Simulation summary

* α-cristobalite SiO2(101) surface with 4.9 single silanol groups per nm², band of the torsion of OH bonded to Si (2 modes per cell) at the reacting site after the step O-H* + MoCl5 → O-MoCl4* + HCl, computational cell 1.6 nm² in area: r2SCAN+rVV10 (remark: such values missed their lab check in r2SCAN+rVV10; the product may have lower forms; less sure, as it couples to atoms that were held) intensity-weighted band center in the harmonic approximation 497 cm⁻¹, harmonic frequency ω of the deuterated analog (D for H) 359 cm⁻¹